Calculated properties

Bi$_2$P$_4$O$_{13}$ (C2/c, monoclinic), CB electrons
functional: HSE06 + SOC
thermopower S with 1e+18 carriers/cm³ at 600 K: -716 uV/K
thermopower S with 1e+19 carriers/cm³ at 600 K: -518 uV/K
thermopower S with 1e+20 carriers/cm³ at 600 K: -319 uV/K
thermopower S with 1e+21 carriers/cm³ at 600 K: -121 uV/K

ordered Ba$_{0.5}$Sr$_{0.5}$AgAs (P$\bar{3}$m1, trigonal), free holes
functional: HSE06 + SOC
thermopower S with 1e+18 carriers/cm³ at 600 K: 402 uV/K
thermopower S with 1e+19 carriers/cm³ at 600 K: 231 uV/K
thermopower S with 1e+20 carriers/cm³ at 600 K: 105 uV/K

BiPdSbO$_6$ (P312, trigonal), CB electrons
functional: r²SCAN + SOC
remark: The undoped crystal's own electrons and holes change the coefficient by 10 μV/K or more up to 10¹⁸ per cm³ at 900 K, and the second set's often at heavier doping and lower temperature too. Those values hang on the gap, and on giving electrons and holes the same relaxation time. r2SCAN usually makes a gap too narrow. HSE06 gives these bands a gap of 1.62 eV
thermopower S with 1e+18 carriers/cm³ at 600 K: -511 uV/K
thermopower S with 1e+19 carriers/cm³ at 600 K: -316 uV/K
thermopower S with 1e+20 carriers/cm³ at 600 K: -143 uV/K
thermopower S with 1e+21 carriers/cm³ at 600 K: -70 uV/K

pyrargyrite (silver thioantimonite) (R3c, rhombohedral), free holes
functional: r²SCAN + SOC
thermopower S with 1e+18 carriers/cm³ at 600 K: 507 uV/K
thermopower S with 1e+19 carriers/cm³ at 600 K: 311 uV/K
thermopower S with 1e+20 carriers/cm³ at 600 K: 135 uV/K

BaAl$_2$O$_4$ (barium monoaluminate) (P6$_3$22, hexagonal), free holes
functional: r²SCAN + SOC
thermopower S with 1e+18 carriers/cm³ at 600 K: 818 uV/K
thermopower S with 1e+19 carriers/cm³ at 600 K: 619 uV/K
thermopower S with 1e+20 carriers/cm³ at 600 K: 420 uV/K
thermopower S with 1e+21 carriers/cm³ at 600 K: 219 uV/K

Li$_6$UO$_6$ (hexalithium uranate) (R$\bar{3}$m, rhombohedral), CB electrons
functional: r²SCAN + SOC
remark: The electrons are so heavy that they may hop rather than move in bands, which the calculation assumes
thermopower S with 1e+18 carriers/cm³ at 600 K: -814 uV/K
thermopower S with 1e+19 carriers/cm³ at 600 K: -615 uV/K
thermopower S with 1e+20 carriers/cm³ at 600 K: -416 uV/K
thermopower S with 1e+21 carriers/cm³ at 600 K: -212 uV/K

Sr3BiAs (Pmmn), electrons
functional: HSE06 + SOC
thermopower S with 1e+18 carriers/cm³ at 600 K: -505 uV/K
thermopower S with 1e+19 carriers/cm³ at 600 K: -322 uV/K
thermopower S with 1e+20 carriers/cm³ at 600 K: -186 uV/K
thermopower S with 1e+21 carriers/cm³ at 600 K: -103 uV/K

KLaO$_2$ (R$\bar{3}$m, rhombohedral), CB electrons
functional: HSE06 + SOC
thermopower S with 1e+18 carriers/cm³ at 600 K: -653 uV/K
thermopower S with 1e+19 carriers/cm³ at 600 K: -455 uV/K
thermopower S with 1e+20 carriers/cm³ at 600 K: -261 uV/K
thermopower S with 1e+21 carriers/cm³ at 600 K: -101 uV/K

AgInSeS (Cc, monoclinic), free holes
functional: HSE06 + SOC
thermopower S with 1e+18 carriers/cm³ at 600 K: 611 uV/K
thermopower S with 1e+19 carriers/cm³ at 600 K: 416 uV/K
thermopower S with 1e+20 carriers/cm³ at 600 K: 240 uV/K
thermopower S with 1e+21 carriers/cm³ at 600 K: 112 uV/K

InSbO$_4$ (indium antimonate) (P2$_1$/c, monoclinic), free holes
functional: r²SCAN + SOC
thermopower S with 1e+18 carriers/cm³ at 600 K: 673 uV/K
thermopower S with 1e+19 carriers/cm³ at 600 K: 476 uV/K
thermopower S with 1e+20 carriers/cm³ at 600 K: 282 uV/K
thermopower S with 1e+21 carriers/cm³ at 600 K: 123 uV/K

ilmenite-type zinc metastannate (R$\bar{3}$, rhombohedral), CB electrons
functional: HSE06 + SOC
thermopower S with 1e+18 carriers/cm³ at 600 K: -401 uV/K
thermopower S with 1e+19 carriers/cm³ at 600 K: -211 uV/K
thermopower S with 1e+20 carriers/cm³ at 600 K: -68 uV/K

ErVO$_4$ (erbium orthovanadate) (I4$_1$/amd, tetragonal), CB electrons
functional: r²SCAN + SOC
thermopower S with 1e+18 carriers/cm³ at 600 K: -608 uV/K
thermopower S with 1e+19 carriers/cm³ at 600 K: -411 uV/K
thermopower S with 1e+20 carriers/cm³ at 600 K: -220 uV/K
thermopower S with 1e+21 carriers/cm³ at 600 K: -74 uV/K

cubic rubidium hexafluorotitanate, CB electrons
functional: r²SCAN + SOC
remark: The electrons are so heavy that they may hop rather than move in bands, which the calculation assumes
thermopower S with 1e+18 carriers/cm³ at 600 K: -893 uV/K
thermopower S with 1e+19 carriers/cm³ at 600 K: -695 uV/K
thermopower S with 1e+20 carriers/cm³ at 600 K: -496 uV/K
thermopower S with 1e+21 carriers/cm³ at 600 K: -296 uV/K

SrAl$_2$O$_4$ (strontium aluminate) (Ama2, orthorhombic), free holes
functional: r²SCAN + SOC
thermopower S with 1e+18 carriers/cm³ at 600 K: 789 uV/K
thermopower S with 1e+19 carriers/cm³ at 600 K: 590 uV/K
thermopower S with 1e+20 carriers/cm³ at 600 K: 393 uV/K
thermopower S with 1e+21 carriers/cm³ at 600 K: 198 uV/K

rocksalt neodymium antimonide, CB electrons
functional: HSE06
thermopower S with 1e+18 carriers/cm³ at 600 K: -7 uV/K
thermopower S with 1e+19 carriers/cm³ at 600 K: -7 uV/K
thermopower S with 1e+20 carriers/cm³ at 600 K: -8 uV/K
thermopower S with 1e+21 carriers/cm³ at 600 K: -18 uV/K

MgHfO$_3$ (magnesium hafnate) (R$\bar{3}$, rhombohedral), free holes
functional: r²SCAN + SOC
thermopower S with 1e+18 carriers/cm³ at 600 K: 879 uV/K
thermopower S with 1e+19 carriers/cm³ at 600 K: 680 uV/K
thermopower S with 1e+20 carriers/cm³ at 600 K: 482 uV/K
thermopower S with 1e+21 carriers/cm³ at 600 K: 283 uV/K